Calculated properties

At the GGA-PBEsol level, Ba4Bi3 [I-43d, cubic] shows a calculated energy band gap of 0.00 eV. At the PET-OMat-S (machine-learned potential) level, BaSrMgReO6 [F-43m, cubic] (-0.75% uniaxial strain along [001]) shows a volume of 13.2 Å³/atom. According to r²SCAN, Ga3AlIn2N6 [P31m, trigonal] (+3% uniaxial strain along [1-100], other dimensions held) has a mean distance to the closest neighbouring atom of 1.964 Å, a distance from gallium to the closest atom in its first coordination shell of 1.950 Å and a longest Ga bond length in the first coordination shell of 2.031 Å. According to DFT-LDA, HfMo2ReS8 [P3m1, trigonal] (on the lattice of TiMo2ReS8) has an electronic DOS in a window of about ±0.4 eV centered on the Fermi energy of 0.297 states/eV per atom, a spin polarization ratio near the Fermi energy of 11.17 % and a maximum site-projected spin moment of 0.387 μB. According to GGA-PBEsol, a sheet of WSeS (remark: doubtful) has a CBM depth below vacuum of 3.29 eV. At the GGA-PBEsol level, MgZnSc4O8 [F-43m, cubic] shows a volume of 11.8 Å³/atom. According to r2SCAN+rVV10, Fe5Co3 [Im-3m] has a net magnetic moment μ of 2.36 Bohr magnetons per atom. At the GFN1-xTB (tight binding) level, GeSi2 [P-3m1, trigonal] (-1.2% biaxial strain in the (0001) plane) shows a volume of 22.3 Å³/atom. According to GGA-PBEsol, LiNbO3-type MgTiO3 [R3c, rhombohedral] has a lowest zone-center optical phonon frequency (negative if imaginary) of 241.6 cm^-1. According to CHGNet 0.3.0 (machine-learned potential), Ga4As3N [P-43m, cubic] has a bulk modulus K of 41 GPa. According to r²SCAN, Y3Sc2BN6 [P3m1, trigonal] has a conduction-band effective mass of 0.28 mₑ. At the GGA-PBEsol level, FeNiSn2 [P6/mmm, hexagonal] shows a cell length a of 5.220 Å, a c of 8.619 Å, a density ρ of 8.619 g/cc, a mean distance to the closest neighbouring atom of 2.609 Å, a distance from tin to the closest atom in its first coordination shell of 2.608 Å and a longest Sn bond length in the first coordination shell of 2.651 Å.